formula	system	method	remark	result
gas-phase reaction WOI2 → WI2 + O	-	rev-vdW-DF2//PBE0-D3(BJ)	not checked against measurements	ΔH_r(T = 298 K) 794.3 kJ/mol
polar orthorhombic (space group No. 29) ZrO2 co-substituted with Y (12.5% of cation sites) and Ce (6.25% of cation sites) plus compensating O-site vacancies (3.12% of O sites)	stress-free, one quasi-random Zr26Y4Ce2O62 cell	HSE06	the polar phase is strongly distorted	average clamped static dielectric constant 27.9; ε_aa(0) at fixed strain, a being the long axis 22.7; static relative permittivity ε_r along the b axis at constant strain 27.4; polar-axis (c) static dielectric constant, strain-clamped 33.7
gas-phase reaction Ru(C2H5)Cp(CO)2 + SiH(NH2)3 → RuH(C2H5)(CO)2 + Si(NH2)3(cyclo[CHCHCHCHCH])	second reactant: a molecular model of a hydride on nitride; surface modeled: silicon nitride	transition-state theory with Eckart tunneling on ωB97M-V//ωB97X-D3(BJ)	not checked against measurements; another of the model's groups binds in the highest saddle, which may lie too low	log10 of the high-pressure-limit rate constant (cm³ molecule⁻¹ s⁻¹) at 100 °C -39.2; log10 of the high-pressure-limit rate constant (cm³ molecule⁻¹ s⁻¹) at 200 °C -34.5; log10 of the high-pressure-limit rate constant (cm³ molecule⁻¹ s⁻¹) at 300 °C -31.4; log10 of the high-pressure-limit rate constant (cm³ molecule⁻¹ s⁻¹) at 400 °C -29.2
indium zinc oxide (amorphous, 1 In per 2 Zn)	Zn atom (bonded to 4 O; 3.94 Å from the defect) (the lower in coupling of 2 such) at an O vacancy holding two H (charge +2; as one H on metal and a hydroxyl; the missing O was bonded to 2 In and 2 Zn; nearest metals Zn at 2.0 Å, In at 2.1 Å, In at 2.6 Å, Zn at 3.0 Å and Zn at 3.0 Å)	r2SCAN	such values missed their lab check; a learned potential made the glass	C_Q(⁶⁷Zn) 28.1 MHz; quadrupolar asymmetry parameter η_Q 0.69